Relaxed structures from a DFT study of Si on Hf's site next to Ta on Hf's site in HfO2 (Pca21)

They can include metastable forms, forms that only their symmetry keeps from distorting, and reference structures, such as a clean host or a free molecule. Many lattices were held, and may come from another functional. Learned potentials proposed many of the starting structures, and made any amorphous part.

A supercell with the defect (46 Hf, 96 O, 1 Si and 1 Ta atoms, charge -2, net moment 1 μB), relaxed in HSE06:
144
Lattice="-5.2461 -10.0602 5.0588 -5.2461 5.0301 -10.1176 5.2461 -5.0301 -10.1176" pbc="T T T"
Hf -0.182 -1.122 -17.769
O -1.401 -4.836 -16.435
O -1.399 0.211 -16.417
O -0.708 -2.156 -15.896
Hf -2.429 -6.184 -15.156
Hf 0.174 -3.841 -15.191
Hf -2.44 -1.157 -15.17
O -3.831 -5.195 -13.915
O -1.215 -4.832 -13.91
O -3.825 -0.155 -13.895
O -1.205 0.182 -13.906
O -4.527 -7.845 -13.542
O -1.918 -7.216 -13.378
O 0.689 -2.851 -13.382
O -4.545 -2.843 -13.372
O -1.931 -2.163 -13.362
Hf -2.823 -8.935 -12.692
Hf -5.431 -6.214 -12.663
Hf 2.42 -3.872 -12.657
Hf -0.179 -1.167 -12.652
Hf -0.19 -6.207 -12.643
Hf -2.812 -3.844 -12.637
Hf -2.815 1.211 -12.605
O 3.57 -5.152 -11.581
O -4.052 -10.233 -11.375
O -1.43 -9.871 -11.393
O -4.068 -5.206 -11.391
O 1.088 -5.169 -11.381
O -1.474 -4.86 -11.383
O -4.041 -0.216 -11.373
O -1.395 0.175 -11.394
O -3.369 -7.87 -10.908
O -5.948 -7.203 -10.873
O -0.711 -2.179 -10.86
O -0.727 -7.208 -10.831
O -3.341 -2.861 -10.829
O 1.964 -2.876 -10.823
O -5.96 -2.183 -10.834
O -3.252 2.029 -10.697
Hf -2.449 -11.231 -10.107
Hf -5.087 -8.884 -10.114
Hf 0.177 -8.88 -10.121
Hf -2.479 -6.22 -10.127
Hf 2.776 -6.2 -10.065
Hf -5.091 -3.865 -10.107
Hf 0.136 -3.856 -10.107
Hf -2.456 -1.163 -10.124
Hf -5.066 1.168 -10.073
O -3.832 -10.237 -8.857
O -1.211 -9.867 -8.865
O -3.851 -5.224 -8.86
O 1.32 -5.247 -8.854
O -6.477 -4.862 -8.854
O -1.248 -4.839 -8.855
O -1.206 0.168 -8.871
O 3.854 -4.908 -8.783
O -3.836 -0.233 -8.835
O -6.454 0.136 -8.841
O -1.918 -12.208 -8.253
O -4.523 -7.873 -8.322
O 0.703 -7.892 -8.3
O 3.364 -7.288 -8.325
O -7.13 -7.225 -8.342
O -1.919 -7.202 -8.316
O -4.542 -2.883 -8.292
O 0.715 -2.856 -8.33
O -7.157 -2.215 -8.293
O -1.912 -2.186 -8.331
O -4.549 2.133 -8.252
Hf -0.159 -11.218 -7.597
Hf -2.797 -8.884 -7.584
Hf 2.455 -8.897 -7.577
Hf -5.423 -6.19 -7.581
Hf -0.183 -6.194 -7.582
Hf -8.097 -3.931 -7.564
Hf -2.792 -3.861 -7.583
Hf 2.452 -3.89 -7.613
Hf -5.42 -1.201 -7.566
Hf -0.172 -1.181 -7.601
Hf -2.807 1.162 -7.584
O -8.94 -5.627 -6.547
O -4.032 -10.25 -6.335
O 1.234 -10.233 -6.33
O -1.411 -9.845 -6.334
O -4 -5.231 -6.324
O 1.217 -5.209 -6.314
O -6.572 -4.78 -6.308
O -1.4 -4.838 -6.319
O -4.03 -0.186 -6.318
O -1.397 0.185 -6.338
O -3.323 -7.891 -5.779
O 1.918 -7.879 -5.773
O -5.94 -7.208 -5.803
O -0.704 -7.201 -5.777
O -3.324 -2.852 -5.784
O 1.918 -2.859 -5.762
O -8.583 -2.849 -5.772
O -0.701 -2.18 -5.821
O -3.308 2.161 -5.751
O -0.585 -12.061 -5.667
O -5.941 -2.148 -5.741
Si 0.308 -13.459 -5.11
Hf -5.071 -8.889 -5.063
Hf 0.178 -8.885 -5.062
Hf -2.439 -6.199 -5.051
Hf -5.054 -3.858 -5.056
Hf -2.44 -11.239 -5.048
Hf -7.686 -6.218 -5.042
Hf 0.191 -3.812 -5.01
Hf -2.41 -1.175 -5.027
O -3.829 -10.241 -3.821
O -1.209 -9.856 -3.789
O -3.816 -5.205 -3.793
O -6.433 -4.86 -3.79
O -1.194 -4.855 -3.791
O -3.847 -0.207 -3.796
O -1.223 0.229 -3.814
O -9.013 -5.335 -3.729
O -4.527 -7.886 -3.264
O -1.861 -2.211 -3.299
O -1.936 -12.205 -3.223
O -7.112 -7.249 -3.204
O -1.915 -7.2 -3.248
O -4.529 -2.855 -3.233
O 0.718 -2.811 -3.188
Hf -2.796 -8.888 -2.535
Hf -5.415 -6.212 -2.509
Hf -0.176 -6.196 -2.515
Hf -2.776 -3.837 -2.52
Ta -0.161 -1.076 -2.384
O -4.032 -10.248 -1.308
O -1.418 -9.87 -1.265
O -4.039 -5.217 -1.258
O -1.42 -4.855 -1.254
O -3.332 -7.887 -0.743
O -5.945 -7.18 -0.686
O -3.336 -2.858 -0.727
O -0.65 -2.183 -0.677
Hf -2.456 -11.238 -0.006
Hf -5.076 -8.9 -0.006
Hf -2.449 -6.228 0.027
O -3.855 -10.213 1.182
O -3.836 -5.213 1.264
O -4.529 -7.857 1.79
